At the r²SCAN level, Rh$_3$ScSi$_2$ (Imma) shows a magnetic moment of 0.0 μB/atom. At the r²SCAN level, CoCa$_{16}$Si$_7$O$_{32}$ (P1) (remark: the magnetic order is undecided) shows a magnetic moment of 0.1 μB/atom.